Crystal  Space group  System  Theory  Remark  Result
triclinic Mn2FeWO6  No. 1  -  r²SCAN+U  -  theoretical bandgap 1.8 eV
stillwellite-type BaBPO5  -  hydrogen interstitial defect (H_i), optimal growth conditions for forming the defect  r²SCAN with HSE06 band edges  -  formation energy at the VBM for charge state +1 -1.76 eV; formation energy at the VBM for charge state -1 6.30 eV
orthorhombic Pd2Zn  No. 62  neutral vacancy on the zinc sublattice (VZn), Zn-rich limit  DFT (r2SCAN)  -  unrelaxed formation energy E_f 2.48 eV; change in total magnetization 0.0 Bohr magnetons
triclinic NbS2  No. 1  layer: kind 2 of 3  r²SCAN+rVV10  -  exfoliation energy per unit area 22.7 meV/Å²; E_exf 74 meV/atom; exfoliation energy from a more stable stacking 24.6 meV/Å²; Fermi-level DOS of the isolated layer 0.64 per eV per atom; work function of the layer 5.45 eV
BaNb2O6  C2221  (010) surface, ending in 4 O over 2 O, from the bulk band edges  DFT (r2SCAN)  -  EA 2.8 eV
orthorhombic YCuS2  No. 62  copper interstitial (Cu_i)  r²SCAN with HSE06 band edges  -  trap level Et − Ev (+1/0) 2.61 eV; donor ionization energy (+1/0) 0.06 eV; acceptor ionization energy (0/−1) 2.66 eV; trap depth Ec − Et (0/−1) 0.01 eV
tetragonal rutile SnO2  -  defect pair of a zinc-for-tin substitution and an indium-for-tin substitution (ZnSn–InSn)  hybrid DFT (HSE06)  -  defect magnetic moment μ in the q = -2 state 1 Bohr magnetons; defect magnetic moment μ in the q = -3 state 0 Bohr magnetons
Li4Ta3NbO12  R3  Li migration by the interstitial mechanism, charge: 1, path: the easiest that leads in all three directions  r²SCAN on a learned potential's paths  -  migration energy for three-dimensional diffusion 0.81 eV
hexagonal PrErH2Cl4  No. 187  vacancy on the erbium sublattice (VEr), reservoirs: phases into which the host would decompose  r²SCAN+rVV10 with HSE06 band edges  further charges may be stable  formation energy at the VBM for charge state +1 2.42 eV; formation energy at the VBM for charge state 0 5.33 eV; formation energy at the VBM for charge state -1 7.08 eV; formation energy at the VBM for charge state -3 17.18 eV
SrHg2O2Cl2  P21/c  Li on Hg's site, site 4e at 0.4 0.67 0.37  r²SCAN with HSE06 band edges  -  zero-phonon line for electron capture in charge state 0 1.78 eV; reorganization energy for electron capture by the q = 0 defect 1.10 eV; average phonon energy ⟨ħω⟩ for electron trapping at a defect of charge 0 27 meV; lower-bound estimate of the Huang–Rhys parameter S for electron trapping in charge state 0 40.0; classical barrier for nonradiative electron capture in the 0 charge state 0.11 eV; peak emission energy Eem for electron capture at charge 0 (if radiative) 0.68 eV
Ni3PtSe8  R-3m  -  r²SCAN+rVV10  -  Ni–Se nearest-neighbor distance 2.39 Å; Pt–Se nearest-neighbor distance 2.48 Å
monoclinic Cu2MgSiTeSe3  No. 8  aluminum-for-magnesium substitution (AlMg)  r²SCAN with HSE06 band edges  -  emission bandwidth at 300 K for hole capture by a center of charge 0 0.25 eV